MgLaPd (P-62m): calculated and measured properties

Lattice constant c
- calculated, r2SCAN meta-GGA: 4.153 Å
- measured: 4.141 Å (ZrNiAl type)
- measured: 4.138 Å (ZrNiAl type)

Lattice constant a
- calculated, r2SCAN meta-GGA: 7.757 Å
- measured: 7.718 Å (ZrNiAl type)
- measured: 7.736 Å (ZrNiAl type)